Calculated properties

[r2SCAN+rVV10] vacuum-separated HfO2 (101) slab containing 6 cation planes and constructed from the tetragonal structure (space group P42/nmc), indexed on a 3.6 × 3.6 × 5.2 Å cell, bare, doped with 1 Nb for Hf and 1 N for O per 45 Å² cell, dopants in the outermost cation layer (remark: not checked against measurements; the doped film is only metastable): d_min(Nb–N) = 1.94 Å, mean change in the vectors of bonds distant from the dopant sites = 0.01 Å